DFT results

hybrid DFT (HSE06) predicts that ordered Ag₈Si₀.₅Ge₀.₅ in C2/m, no. 12 (remark: doubtful: it includes the strain energy of another functional's geometry) has a mixing energy relative to Ag₈Ge and Ag₈Si in the I4/mmm structure of 0.355 meV/atom. DFT (LDA) predicts that the (110) face of Mo₂Nb in I4/mmm, no. 139 (13.4 Å film) has a DOS near E_F (about ±0.2 eV) of 0.680 states/eV per atom.